NbN in P-6m2, vacancy-mediated migration of Os, substitutional on the N site, paired with V_N
functional: DFT-r2SCAN
remark: not checked against measurements; may not be converged with the cell's size
impurity–vacancy binding energy (positive if attractive): 2.03 eV

IrSi in Pnma, vacancy-mediated migration of Ge, substitutional on the Si site, paired with a Si vacancy, b < a < c setting
functional: RPBE on r2SCAN geometries
remark: not checked against measurements
impurity–vacancy binding energy (positive if attractive): 0.12 eV

RuSi in Pm-3m, vacancy-mediated migration of Os, substitutional on the Ru site, paired with V_Ru
functional: PBEsol on r2SCAN geometries
remark: not checked against measurements
impurity–vacancy binding energy (positive if attractive): 0.04 eV

RhSi in Pnma, vacancy-mediated migration of In, substitutional on the Si site, paired with a Si vacancy, b < a < c setting
functional: DFT-r2SCAN
remark: not checked against measurements
impurity–vacancy binding energy (positive if attractive): 0.42 eV

TiRu in Pm-3m, vacancy-mediated migration of Na, substitutional on the Ti site, paired with V_Ti
functional: PBEsol on r2SCAN geometries
remark: not checked against measurements; may not be converged with the cell's size
impurity–vacancy binding energy (positive if attractive): -0.50 eV

TaN in P-62m, Y migration by the vacancy mechanism, on Ta's site, paired with a vacancy of Ta
functional: DFT-r2SCAN
remark: not checked against measurements; may not be converged with the cell's size
impurity–vacancy binding energy (positive if attractive): -0.37 eV

Ni2Al3 in P-3m1, W migration by the vacancy mechanism, on Al's site, paired with a vacancy of Al
functional: optB86b-vdW on r2SCAN geometries
remark: not checked against measurements
impurity–vacancy binding energy (positive if attractive): 0.11 eV

RuAl in Pm-3m, Be migration by the vacancy mechanism, on Al's site, paired with a vacancy of Al
functional: PBEsol on r2SCAN geometries
remark: not checked against measurements; the vacancy wasn't relaxed in its final electronic state; in the lowest pair an atom of Ru has filled the Al vacancy and left its own site empty
impurity–vacancy binding energy (positive if attractive): 0.05 eV

Al2Au in Fm-3m, vacancy-mediated migration of Bi, substitutional on the Al site, paired with V_Al
functional: PBEsol on r2SCAN geometries
remark: not checked against measurements
impurity–vacancy binding energy (positive if attractive): 0.66 eV

TiSi in Pnma, vacancy-mediated migration of Ag, Si-site substitution plus Si vacancy, b < c < a cell convention
functional: optB86b-vdW on r2SCAN geometries
remark: not checked against measurements
impurity–vacancy binding energy (positive if attractive): 0.05 eV

AlRh in Pm-3m, vacancy-mediated migration of Sb, substitutional on the Al site, paired with V_Al
functional: optB86b-vdW on r2SCAN geometries
remark: not checked against measurements
impurity–vacancy binding energy (positive if attractive): 0.65 eV

Al3Ti in I4/mmm, vacancy-mediated migration of Rh, starting from Rh_Al + V_Al, lowest-energy pair with Rh moved to the Ti site
functional: optB86b-vdW on r2SCAN geometries
remark: not checked against measurements; the host rearranges differently round the pair and the lone vacancy
impurity–vacancy binding energy (positive if attractive): 0.59 eV

AlIr in Pm-3m, vacancy-mediated migration of vanadium, substitutional on the Al site, paired with V_Al
functional: DFT-r2SCAN
remark: not checked against measurements; the ideal crystal is unstable in this method
impurity–vacancy binding energy (positive if attractive): 0.00 eV

AlTi2C in P63/mmc, vacancy-mediated migration of Ni, substitutional on the Al site, paired with V_Al
functional: DFT-r2SCAN
remark: not checked against measurements
impurity–vacancy binding energy (positive if attractive): 0.22 eV

TaTiN2 in I41/amd, vacancy-mediated migration of Zn, atomically ordered alloy, impurity substituting for nitrogen and paired with a vacant nitrogen site
functional: optB86b-vdW on r2SCAN geometries
remark: not checked against measurements
impurity–vacancy binding energy (positive if attractive): 0.66 eV

HfC in Fm-3m, vacancy-mediated migration of Ru, substitutional on the C site, paired with V_C
functional: PBEsol on r2SCAN geometries
remark: not checked against measurements
impurity–vacancy binding energy (positive if attractive): 0.57 eV

MoP in P-6m2, vacancy-mediated migration of Ti, substitutional on the Mo site, paired with V_Mo
functional: optB86b-vdW on r2SCAN geometries
remark: not checked against measurements; a structure wasn't relaxed in its final electronic state
impurity–vacancy binding energy (positive if attractive): 0.01 eV

Al3Ru2 in I4/mmm, vacancy-mediated migration of Os, substitutional on the Al site, paired with V_Al
functional: RPBE on r2SCAN geometries
remark: not checked against measurements; the host rearranges differently round the pair and the lone vacancy; in the lowest pair an atom of Ru has filled the Al vacancy and left its own site empty
impurity–vacancy binding energy (positive if attractive): 0.61 eV

AlTi2N in P63/mmc, vacancy-mediated migration of Cd, substitutional on the Al site, paired with V_Al
functional: RPBE on r2SCAN geometries
remark: not checked against measurements
impurity–vacancy binding energy (positive if attractive): 0.05 eV

ScAl in Pm-3m, Ti migration by the vacancy mechanism, on Sc's site, paired with a vacancy of Sc
functional: RPBE on r2SCAN geometries
remark: not checked against measurements
impurity–vacancy binding energy (positive if attractive): 0.13 eV

MoC in P-6m2, vacancy-mediated migration of Li, substitutional on the Mo site, paired with V_Mo
functional: DFT-r2SCAN
remark: not checked against measurements
impurity–vacancy binding energy (positive if attractive): 0.42 eV

NbB2 in P6/mmm, vacancy-mediated migration of Zr, substitutional on the Nb site, paired with V_Nb
functional: DFT-r2SCAN
remark: not checked against measurements; the ideal crystal is unstable in this method
impurity–vacancy binding energy (positive if attractive): 0.02 eV

Al3Sc in Pm-3m, Be migration by the vacancy mechanism, on Al's site, paired with a vacancy of Al
functional: RPBE on r2SCAN geometries
remark: not checked against measurements
impurity–vacancy binding energy (positive if attractive): -0.05 eV

Al3Nb in I4/mmm, vacancy-mediated migration of Be, substitutional on the Al site, paired with V_Al
functional: DFT-r2SCAN
remark: not checked against measurements
impurity–vacancy binding energy (positive if attractive): -0.09 eV